## a free-standing (111) film of 5 cation layers cut from rhombohedral (R3) HfO2, indexed on a 5.1 × 5.1 × 5.1 Å cell, with 2 × (O replaced by NH) on each face per 44 Å² cell, faces named by its polarization as cut
r²SCAN+rVV10 results
remark: not checked against measurements; the film left that phase as it relaxed, and what it became depends on the search
mean bond length in cation layer 1 (counted from the polarization's positive face): 2.180 Å
mean bond length in cation layer 2 (counted from the polarization's positive face): 2.151 Å
mean bond length in cation layer 3 (counted from the polarization's positive face): 2.151 Å
mean bond length in cation layer 4 (counted from the polarization's positive face): 2.151 Å
mean bond length in cation layer 5 (counted from the polarization's positive face): 2.180 Å